{"formula": "Al4 Ti1", "case": "thin film exposing the (001) face, approx. thickness: 10 Å, orientation: {310} (parent cubic basis)", "xc": "DFT (PBE)", "unit-cell edge length a [Å]": 3.277, "b-axis length [Å]": 9.759, "average distance from each atom to its closest neighbor [Å]": 2.720, "geometric thickness (center to center of the outermost atoms) [Å]": 8.662}
{"formula": "Ni3Fe", "sg": "I4/mmm", "xc": "DFT (PBE)", "unit-cell edge length a [Å]": 3.540, "c-axis length [Å]": 7.083}